Au on Ga's site in zinc-blende GaAs (F-43m) (charge -2, atom: As with 3 Ga at 2.41 Å and 1 Au at 2.48 Å, 2.5 Å from the defect) was studied in DFT (r2SCAN), where its ground-state Bader charge of As equals -0.48 e and its As Bader charge variation ΔQ with respect to the perfect lattice equals 0.19 e.